Calculated properties

At the OFR2 level, TaNbMo2 [Cmm2] shows a density of states within about 0.2 eV of the Fermi level of 0.706 states/eV per atom and a mean Fermi velocity of 5.732 10⁵ m/s.
According to r2SCAN+D3(BJ), a sheet of SbTeBr [No. 156] (5-layer stack) has a mean distance to the nearest neighbour of 2.982 Å, a height between the outermost atoms of 30.04 Å and a mean spacing of the layers of 6.631 Å.
According to r2SCAN, Se substituting for Br (6-fold site) in ordered Rb$_{0.5}$Li$_{0.5}$Br [No. 129] (on 1 of 16 sublattice sites) has a lattice constant a of 5.071 Å, a lattice constant c of 9.665 Å and a change in volume per atom of 0.377 %.
According to MS-PBEl, Ta substituting for Zr (site 2 of 3) in Zr$_{3}$TiSb$_{2}$As$_{2}$ [No. 156] (on 1 of 12 sublattice sites) has a density of states within about 0.4 eV of the Fermi level of 0.342 states/eV per atom.
At the PET-OMat-S (machine-learned potential) level, Cd substituting for Mg in MgLaNi$_{4}$ [No. 216] (on 1 of 4 sublattice sites) shows a substitution energy of 0.29 eV.
At the PBEsol level, neutral interstitial O in Sc$_{2}$MnPt$_{9}$ [No. 123] (24-atom simulation cell, with respect to the elemental phases) shows a defect formation energy of 0.92 eV.
At the PBEsol level, a (100) film of ordered Sc$_{0.2}$In$_{0.8}$N (around 7 Å thick, {310} surface in the parent cubic setting, substitutional Al on the outermost In sites) shows a mean distance to the nearest neighbour of 2.067 Å, a height between the outermost atoms of 7.425 Å and a distance from a replaced site to the nearest atom of the rest of the film of 1.911 Å.
At the r2SCAN level, B substituting for C in CN [No. 58] (on 1 of 16 sublattice sites) shows a substitution energy of -1.94 eV.
According to HISS+SOC, the (100) surface plane of HfSnGe$_{2}$O$_{8}$ [No. 65] (t$_{film}$ = 9.7 Å) has a computed smallest direct gap of 3.267 eV.
At the HSE06 level, Ni$_{3}$Si$_{4}$ [No. 166] shows a density of states within about 0.4 eV of the Fermi level of 0.241 states/eV per atom.
At the GLLB-SC level, BeZnCd$_{8}$S$_{4}$Te$_{6}$ [No. 6] shows a hole mass (harmonic mean over directions) of 0.278 m_e.
According to PBEsol, K$_{3}$RbCl$_{8}$F$_{4}$ [No. 139] has an energy of formation of -1.43 eV per atom.
According to SevenNet-l3i5 (machine-learned potential), La substituting for Sr in Sr2Pt3NiAl4 [C222] (1 in 6) has a substitution energy of -0.70 eV.
At the HSE06 level, BaCuBiTe$_{3}$ [No. 11] shows a lattice constant a of 9.560 Å, a lattice constant b of 4.468 Å, a lattice constant c of 9.788 Å, a density of 6.476 g/cm³, a mean distance to the nearest neighbour of 2.959 Å and a β of the conventional cell of 103.5 °.
At the OFR2 level, the (100) surface of Ti2CuH2 [I4/mmm] (6.2 Å film) shows a density of states within about 0.2 eV of the Fermi level of 0.589 states/eV per atom.
At the PBEsol level, Nb substituting for Pb in beta-lead dioxide (on 1 of 8 sublattice sites) shows a substitution energy of -6.43 eV.